[r2SCAN-D4//ωB97X-D3(BJ)] dissociative electron capture by gaseous RhBr(CO)2 to give Rh(CO)2⁻ and atomic bromine (remark: not checked against measurements): 0 K thermochemical threshold energy = 1.11 eV
[CCSD(T)//ωB97X-D3(BJ)] gas-phase ion-pair formation e⁻ + GeMe(vinyl) → Ge(vinyl)⁺ + CH3⁻ + e⁻ (remark: not checked against measurements): 0 K thermochemical threshold energy = 9.59 eV
[r2SCAN-D4//ωB97X-D3(BJ)] gas-phase dissociative electron attachment e⁻ + Hf(SiH3)(OMe)3 → Hf(OMe)3 + SiH3⁻ (remark: not checked against measurements): 0 K thermochemical threshold energy = 1.45 eV
[r2SCAN-D4//ωB97X-D3(BJ)] the gas-phase dissociative electron attachment e⁻ + PMe → P⁻ + CH3 (remark: not checked against measurements): 0 K thermochemical threshold energy = 1.91 eV
[CCSD(T)//ωB97X-D3(BJ)] MoCl4 + H⁺ + 2e⁻ channel in the electron ionization of gas-phase MoHCl4 (remark: not checked against measurements): 0 K thermochemical threshold energy = 14.94 eV
[PBE0-D3(BJ)//ωB97X-D3(BJ)] gas-phase DEA channel AgCl(NH3) + e⁻ → Ag(NH3)⁻ (as loosely bound fragments) + Cl (remark: not checked against measurements): 0 K thermochemical threshold energy = 3.00 eV
[ωB97M-V//ωB97X-D3(BJ)] gas-phase dissociative electron attachment e⁻ + AlMe2(OPh) → AlMe(OPh) + CH3⁻ (remark: not checked against measurements): 0 K thermochemical threshold energy = 3.61 eV
[CCSD(T)//ωB97X-D3(BJ)] the gas-phase dissociative electron attachment e⁻ + Mg(CF3)Cl → Mg(CF3) + Cl⁻ (remark: not checked against measurements): 0 K thermochemical threshold energy = 1.23 eV
[r2SCAN-D4//ωB97X-D3(BJ)] gas-phase dissociative electron attachment e⁻ + MoCp(OMe) → Mo(OMe) + Cp⁻ (remark: not checked against measurements): 0 K thermochemical threshold energy = 2.18 eV
[CCSD(T)//ωB97X-D3(BJ)] ionizing collision of an electron with a free LuF molecule yielding Lu + F⁺ + 2e (remark: not checked against measurements; includes a large, rough spin-orbit shift; an atom's spin-orbit lowering may be too small): 0 K thermochemical threshold energy = 24.70 eV
[CCSD(T)//ωB97X-D3(BJ)] gas-phase ion-pair formation e⁻ + GaMe(OiPr) → GaMe⁺ + OiPr⁻ + e⁻ (remark: not checked against measurements): 0 K thermochemical threshold energy = 8.48 eV
[B2GP-PLYP-D3(BJ)//ωB97X-D3(BJ)] Mo(CO)2 + Br⁺ + 2e⁻ channel in the electron ionization of gas-phase MoBr(CO)2 (remark: not checked against measurements; a ground state's spin is unsure): 0 K thermochemical threshold energy = 15.30 eV